First-principles data

Formula	Space group	Theory	ΔE = E(FM) − E(lowest order, noncollinear included) [meV per magnetic atom]
dibarium ferrite (Ba2Fe2O5)	#40	r²SCAN	297
Mn2Fe2Ir2AlB2	#65	r²SCAN	0.0
Nb2MnCoSi2	#26	r²SCAN	32
MnIr2B	#160	r²SCAN	126
Zn7Fe22O40	#8	r²SCAN+U	92
YCo2NiZn2	Cmmm	r²SCAN	13